First-principles data

An H atom (neighbours In at 1.78 Å (which has 4 O), In at 1.97 Å (4 O); nearest O at 2.46 and 2.54 Å) at an O vacancy holding one H (charge -1; as H on metal; the missing O was bonded to 2 In and 1 Zn; nearest metals In at 2.0 Å, In at 2.1 Å, Zn at 2.4 Å, Ga at 2.8 Å and Ga at 2.9 Å) in amorphous-phase InGaZnO4 was studied in HSE06 on r²SCAN geometries (remark: such values missed their lab check, which had only other elements; a learned potential made the glass; metals trap two of the electrons, and in HSE06 such forms are almost never as stable as charge +1), where its C_Q (e²qQ/h) of ²H equals 0.074 MHz and its η_Q equals 0.16.
O-deficient, Co-doped monoclinic HfO2 (P21/c), 3.12% of cation sites holding Co and 1.56% of O sites empty for charge neutrality (relaxed lattice parameters and positions (zero stress), one Hf31CoO63 SQS, no configurational averaging) was studied in HSE06 on r²SCAN+rVV10 geometries (remark: not checked against measurements), where its highest occupied level relative to that of the polar Pca2_1 phase, aligned at the anions equals 0.02 eV and its conduction-band offset relative to the polar Pca21 phase (anion-aligned) equals 0.18 eV.